DFT results

r²SCAN+rVV10 with independent particles and HSE06's gap, at long wavelengths predicts that hexagonal In<sub>3</sub>PO<sub>4</sub> (P6<sub>3</sub>) has a long-wave birefringence by independent particles of 0.689 and a long-wave refractive index by independent particles of 2.77.
DFT (r2SCAN) gives alpha-SeO<sub>2</sub> a net magnetic moment of 0.00 μB/atom.
the Wannier-Mott model (on r²SCAN's masses and permittivity) gives Si2ON2 (Cmc21) a binding energy of the exciton by the Wannier-Mott model of 0.519 eV and a radius of the exciton by the Wannier-Mott model of 4.3 Å.
r²SCAN+rVV10 predicts that tetragonal Sr<sub>2</sub>ZnN<sub>2</sub> (I4/mmm) has a shear modulus of 39 GPa and a Young's modulus of 99 GPa.